Calculated properties

Ni-Cu compound NiCu3 (space group C2/m) / r2SCAN / reflectance at 450 nm: 59 % / reflectance at 550 nm: 63 % / reflectance at 633 nm: 66 % / reflectance at 650 nm: 66 %
Ca-Sc-Ag compound CaSc2Ag3 (space group P4/mmm) / r2SCAN / reflectance at 450 nm: 42 % / reflectance at 550 nm: 41 % / reflectance at 633 nm: 49 % / reflectance at 650 nm: 53 %